Calculated properties

Formula & Case & Functional & Remark & Binding energy (positive if bound) relative to interstitial H 8.6 Å into the Si0.5Ge0.5 (Fermi level at the VBM of Si0.5Ge0.5) [eV] & Binding energy (positive if bound) relative to interstitial H 8.6 Å into the Si0.5Ge0.5 (Fermi level at mid-gap of Si0.5Ge0.5) [eV] & Binding energy (positive if bound) relative to interstitial H 8.6 Å into the Si0.5Ge0.5 (Fermi level at the CBM of Si0.5Ge0.5) [eV] \\
\hline
Ge dangling bond (backed by two Si and one Ge) with added H near the interface of SiO2 on relaxed Si0.5Ge0.5(001) & 1.4 angstroms inside the Si$_{0.5}$Ge$_{0.5}$ from interface 1 & HSE06 & one site in one model; a lower structure may be missing; this method missed its lab check & 1.86 & 2.17 & 1.39 \\